Simulation summary

crystal & space group & system & method & result \\
\hline
zirconium gallium selenide (ZrGaSe) & P4/nmm & I substituting for Se, 1 in every 8 substituted & PBEsol & ΔE$_{sub}$ 1.24 eV \\
CsRbSrSe$_2$O$_8$ & R3m & - & r²SCAN & ΔH$_f$ -1.71 eV per atom \\
Ag-In-Bi compound Ag$_9$In$_2$Bi & P4/mmm & - & r²SCAN+SOC & DOS within ~0.4 eV of E$_F$ 0.288 states/eV per atom \\
NiAu2 & I4/mmm & (110) surface, 10.0 Å film & HSE06 & work function Φ 5.16 eV \\